compound; system; method; remark; activation barrier from the separately adsorbed reactants [eV]
the reaction RhCp(CO)2* + O* → RhCp(CO)* + CO2* on Rh(100); -; optB88-vdW//rev-vdW-DF2; "the same calculation in rev-vdW-DF2 missed its lab check; an adsorbate's ring lies on the surface, and has nearly left its metal; only an estimate, as no saddle converged"; 1.24
reaction Zr(CH3O)(MeCp)2(CH3)* + H* → Zr(CH3O)(MeCp)(CH3)* + MeCpH* on Si-terminated ZrSi2(021) (axes c < a < b); MeCpH: 1-methylcyclopentadiene; r2SCAN+rVV10//rev-vdW-DF2; "the same calculation in rev-vdW-DF2 missed its lab check; the path may rise further; only an estimate, as no saddle converged"; 2.50
reaction Sc(Me-amd)Cp2* + H* → ScCp2* + HMe-amd* on Al/Sc-terminated Al3Sc(111) precovered with 6.9 H per nm²; 2.03 nm² cell, HMe-amd: N,N'-dimethylacetamidine, Me-amd: N,N'-dimethylacetamidinate; r2SCAN+rVV10//rev-vdW-DF2; "the same calculation in rev-vdW-DF2 missed its lab check on clean surfaces' barriers; the layer rearranges into a higher form than its reference, and a lower one may exist; the search may have missed a lower arrangement of the layer; only an estimate, as no saddle converged"; 2.50
MoO2I2* + B* → MoO2I* + BI* over Mo(110) at an B precoverage of 23.2 per nm²; 1.12 nm² surface supercell; RPBE//rev-vdW-DF2; "the path may rise further; only an estimate, as no saddle converged"; 0.72
reaction Ru(C6H6)(chd)* + O* → Ru(chd)* + cyclo[CH(O)CHCHCHCHCH]* on Ru(0001) precovered with 5.0 O per nm²; 1.59 nm² cell, chd: 1,3-cyclohexadiene; rev-vdW-DF2; "this method missed its lab check on clean surfaces' barriers; only an estimate, as no saddle converged"; 1.24
the reaction cyclo[CCHCH(O)CHCH]* + O* → cyclo[CCCHCH(O)CH]* + OH* on Ir(100); -; r2SCAN+rVV10//rev-vdW-DF2; the same calculation in rev-vdW-DF2 missed its lab check; 1.23
step in which surface-bound cyclopentadienyl reacts with one O adatom to leave the CCHCHCHCH ring and OH bound to Pt(111); -; r2SCAN+rVV10//rev-vdW-DF2; the same calculation in rev-vdW-DF2 missed its lab check; 1.81
reaction IrCl(CO)3* + H* → Ir(CO)3* + HCl* on Al/Ir-terminated IrAl(110) precovered with 7.8 H per nm²; 1.02 nm² surface supercell; r2SCAN+rVV10//rev-vdW-DF2; "the same calculation in rev-vdW-DF2 missed its lab check on clean surfaces' barriers; a bond is so stretched that an adsorbate may be little more than its pieces; an adsorbed state may be short-lived; the layer rearranges into a higher form than its reference, and a lower one may exist"; 1.54
the reaction Ni(tmeda)Cl2* + Si* → Ni(tmeda)Cl* + SiCl* on Ni(111); tmeda: tetramethylethylenediamine; optB88-vdW//rev-vdW-DF2; "the same calculation in rev-vdW-DF2 missed its lab check; the path may rise further; only an estimate, as no saddle converged; the top lies below the separated reactants or products"; -0.09
the reaction Ti(N(CH3)2)3(Cp)* + H* → Ti(N(CH3)2)3* + CpH* on Si-terminated C49-TiSi2(021) (axes a < c < b); -; r2SCAN+rVV10//rev-vdW-DF2; "the same calculation in rev-vdW-DF2 missed its lab check; the path may rise further; only an estimate, as no saddle converged"; 1.98
reaction H2* + Cl* → HCl* + H* on Al/Cu-terminated θ-CuAl2(101); -; rev-vdW-DF2; this method missed its lab check; 1.25
the reaction Ti(N(CH3)2)* + H* → Ti* + HN(CH3)2* on Si/Ti-terminated Ti5Si3(0001); -; rev-vdW-DF2; "this method missed its lab check; the program warned about an electronic state; the saddle is only one stage's, and another may be higher; DFT didn't follow the whole path"; 1.98
reaction Ni(CH2CHCH2)(Cp)* + H* → Ni(Cp)* + CH3CHCH2* on Ni/Si-terminated NiSi(111) precovered with 2.6 H per nm²; 1.16 nm² surface supercell; optB88-vdW//rev-vdW-DF2; "the same calculation in rev-vdW-DF2 missed its lab check on clean surfaces' barriers; the layer rearranges into a higher form than its reference, and a lower one may exist; the path may rise further; only an estimate, as no saddle converged"; 0.58
step H2O* + Br* → HBr* + OH* on tetragonal MoSi2(110) terminated by Mo/Si; -; optB88-vdW//rev-vdW-DF2; "the same calculation in rev-vdW-DF2 missed its lab check; the top lies below the separated reactants or products"; 0.88
reaction Hf(MeCp)2N* + H* → Hf(MeCp)N* + MeCpH* on Hf/N-terminated HfN(100); MeCpH: 1-methylcyclopentadiene; r2SCAN+rVV10//rev-vdW-DF2; "the same calculation in rev-vdW-DF2 missed its lab check; an adsorbate's ring lies on the surface, and has nearly left its metal; the saddle is only one stage's, and another may be higher; the barrier may be far too high, as the path may not begin at the reactant's lowest pose; DFT didn't follow the whole path"; 2.02
AlH2_ads + CuCl_ads → AlH2Cl_ads + Cu_ads on mixed Al/Cu-terminated η2-CuAl(001) (b < c < a); -; RPBE//rev-vdW-DF2; "the saddle is only one stage's, and another may be higher; DFT didn't follow the whole path"; 0.28
Ru(CH3CH(CH2)CH3)Cl3(ad) + H(ad) → RuCl3(ad) + CH3CH(CH3)CH3(ad) (RuAl(110) slab, Al/Ru termination); -; RPBE//rev-vdW-DF2; -; 0.80
Langmuir–Hinshelwood step WF6* + AlH3* → WF5* + AlH3F* on W(110); -; RPBE//rev-vdW-DF2; "an adsorbed state has a lower form, perhaps behind a barrier; the path may rise further; only an estimate, as no saddle converged"; 0.28
conversion of Mo(NH2)Br3* and H* to Mo(NH2)Br2* and HBr* on the mixed Mo–N termination of β-Mo2N(001); -; RPBE//rev-vdW-DF2; "the path's real top is probably higher; only an estimate, as no saddle converged"; 2.34
reaction Co(acac)3* + H* → Co(acac)2* + Hacac* on Co/Si-terminated CoSi(100) precovered with 10.2 H per nm²; 1.56 nm² cell, Hacac: acetylacetone (enol), acac: acetylacetonate; optB88-vdW//rev-vdW-DF2; "the same calculation in rev-vdW-DF2 missed its lab check on clean surfaces' barriers; the barrier may be too low, as DFT didn't follow the whole path; DFT didn't follow the whole path"; 1.18
reaction Ni(CH2CHCH2)(Cp)* + H* → Ni(CH2CHCH2)* + CpH* on Si-terminated NiSi2(111) precovered with 5.2 H per nm²; 1.15 nm² surface supercell; rev-vdW-DF2; "this method missed its lab check on clean surfaces' barriers; the barrier may be too high, as the path starts above the reactants' lowest state; the barrier may be too low, as DFT didn't follow the whole path; a lower path may have been missed; DFT didn't follow the whole path"; 1.15
reaction Si2H6* + Cl* → SiH3SiH2* + HCl* on Si-terminated MnP-type RhSi(011) (axes b < a < c) precovered with 8.8 Cl per nm²; 1.58 nm² surface supercell; RPBE//rev-vdW-DF2; "an adsorbed state may be short-lived; a lower minimum lies just before the saddle; DFT didn't follow the whole path"; 1.55
reaction Ni(Me-amd)2* + H* → Ni(Me-amd)* + HMe-amd* on Al-terminated NiAl(100); HMe-amd: N,N'-dimethylacetamidine, Me-amd: N,N'-dimethylacetamidinate; rev-vdW-DF2; "this method missed its lab check; a lower path, on which other bonds change too, may exist; the barrier may be far too high, as the path may not begin at the reactant's lowest pose"; 1.55
H abstraction from CH3CH2OH* by Me-amd* yielding CH3CH2O* and HMe-amd* on the (0001) surface of cobalt; HMe-amd: N,N'-dimethylacetamidine, Me-amd: N,N'-dimethylacetamidinate; optB88-vdW//rev-vdW-DF2; the same calculation in rev-vdW-DF2 missed its lab check; 0.07